Computed values

- Mg2RhIn (I-4m2): r²SCAN calculated E_gap 0.00 eV
- Ba2ZrWO6 (I4/mmm): HSE06 calculated E_gap 0.32 eV
- LiGaUBr6 (P-31c): r²SCAN+U calculated E_gap 1.30 eV
- Ra2B2O5 (P-1): HSE06 calculated E_gap 5.08 eV
- Fe3Al2 (Fdd2): HSE06 calculated E_gap 0.00 eV
- Zr3WN6 (Cmc21): HSE06 calculated E_gap 2.60 eV
- PtAu2F8 (P21/c): HSE06 calculated E_gap 2.15 eV
- YZn3 (Pnma): r²SCAN calculated E_gap 0.00 eV
- Cu8In3Sn (P3m1): r²SCAN calculated E_gap 0.00 eV
- KSn3Cl7 (C2/m): r²SCAN+rVV10 calculated E_gap 2.59 eV
- LiGd2AsS2 (Immm): r²SCAN calculated E_gap 1.08 eV
- K3U2PuS6 (C2/m): HSE06 calculated E_gap 0.60 eV
- ZnO (P63mc): HSE06 calculated E_gap 2.44 eV; vs expt.: ZnO (phase not stated): band gap 3.2 eV (probably optical gap)
- C13H23BN2 (P21): HSE06 calculated E_gap 5.22 eV
- Na5Cd3F12 (P-62m): HSE06 calculated E_gap 0.00 eV
- C24H40N2Si2 (P-1): HSE06 calculated E_gap 4.25 eV